Calculations on a free pair of neutral gallium and mercury atoms (lowest-energy state found, with respect to the isolated atoms) with scalar-relativistic PBE0 (remark: not checked against measurements) yield an interatomic potential energy U(r) at r = 0.35 Å of 8590.1 eV, an interatomic potential energy U(r) at r = 0.4 Å of 5891.4 eV, an interatomic potential energy U(r) at r = 0.45 Å of 4165.5 eV, an interatomic potential energy U(r) at r = 0.5 Å of 2987.4 eV, an interatomic potential energy U(r) at r = 0.6 Å of 1570.4 eV and an interatomic potential energy U(r) at r = 0.7 Å of 879.9 eV.
Calculations on the etch step (*N)3SiF + HF(g) + H2O(g) → (*N)2SiF2 + *NH + H2O(g) (HF breaking the Si-N back bond, with H2O as the proton's relay) on amorphous Si₃N₄ surface bearing 4.3 fluorine atoms and 4.3 NH groups per square nanometer (Si site with initial bond lengths Si-F 1.58 Å and Si-N 1.73, 1.77, 1.80 Å, breaking the 1.77 Å bond, 1.16 nm² cell) with r²SCAN+rVV10 (remark: not checked against measurements; its edge-sharing tetrahedra may be unusually reactive; one patch of a glass that a learned potential made; one site of one small amorphous model; the surface is metastable, as it has a lower form) yield an energy of the separated products relative to the separated reactants of -0.94 eV and a relative energy of the adsorbed product state (separated reactants = 0) of -1.35 eV.
Calculations on Mo on a lattice site in c-silicon (charge -1, spin 1/2, about D2d symmetry, nucleus: Mo with 4 Si at 2.41 Å, part of the defect and with the most spin) with r²SCAN on HSE06 geometries (remark: transition-metal guests' couplings missed their lab check; the orbital term is left out, and may be large) yield an isotropic ⁹⁵Mo hyperfine coupling a of 18.6 MHz and an axial ⁹⁵Mo hyperfine coupling b (A∥ = a + 2b) of -10.9 MHz.
With transition-state theory with Eckart tunneling on ωB97M-V//ωB97X-D3(BJ), we obtain for the gas-phase reaction Si(CH3)3(NHSi(CH3)3) + Si(OH)(CH3)(OSiH3)2 → Si(CH3)(OSiH3)2(OSi(CH3)3) + Si(CH3)3(NH2) (second reactant: a molecular model of a silanol beside a methyl; surface modeled: a low-k organosilicate) (remark: not checked against measurements) a log₁₀ of the second-order rate constant (cm³ molecule⁻¹ s⁻¹) in the infinite-pressure limit at 100 °C of -27.0, a log₁₀ of the second-order rate constant (cm³ molecule⁻¹ s⁻¹) in the infinite-pressure limit at 200 °C of -25.2, a log₁₀ of the second-order rate constant (cm³ molecule⁻¹ s⁻¹) in the infinite-pressure limit at 300 °C of -24.0 and a log₁₀ of the second-order rate constant (cm³ molecule⁻¹ s⁻¹) in the infinite-pressure limit at 400 °C of -23.2.